First-principles data

Task: estimate the HSE06 result for monoclinic PaGeO₄F (No. 12).
Answer: calculated minimum vertical gap between the valence and conduction bands 4.83 eV, calculated E_g^SOC 4.76 eV and calculated lowest direct energy gap with spin–orbit effects 4.76 eV